Calculated properties

r²SCAN+rVV10 gives KInTe2(100) (I4/mcm) with a LaGa2(0001) (P6/mmm) overlayer a shortest distance across of 3.14 Å and an interface dipole of -0.669 eV.
r²SCAN+rVV10 gives MgTi2O5(001) (Cmcm) with a Re(0001) (P6_3/mmc) overlayer (remark: this method failed a lab check: work of separation) a work of separation of 1.84 J/m².
r²SCAN+rVV10 gives P4/nmm SnO(001) on Cmcm MgTi2O5(001) a work of separation of 0.300 J/m², a shortest distance across of 3.14 Å and an interface dipole of 0.205 eV.
r²SCAN+rVV10 with HSE06 band edges predicts that the CsN3(110) (I4/mcm)/Al2O3(0001) (R-3c) heterojunction has a valence offset (film less substrate) of 1.10 eV and a conduction offset (film less substrate) of -1.70 eV.